Computed values

With HSE06+D3(BJ), we obtain for W$_3$NbS$_4$Se$_4$ [No. 44] an atomic volume of 18.2 Å³/atom.
Calculations on SnSe2 [R-3m] with r2SCAN+D3(BJ) yield a C33 of 26.60 GPa, a C44 of 7.12 GPa and a ν (Hill average) of 0.251.
Calculations on Cu$_2$KRbC$_4$ [No. 115] (at a pressure of 4 GPa) with r2SCAN meta-GGA yield an atomic volume of 19.7 Å³/atom.
Calculations on InNa$_2$H$_5$ [No. 123] with GGA-PBEsol (remark: doubtful: the cell is unstable against strain in DFT) yield a C11 of 37.92 GPa, a C12 of 1.00 GPa, a C13 of 9.17 GPa, a C33 of 76.39 GPa and a C44 of -10.76 GPa.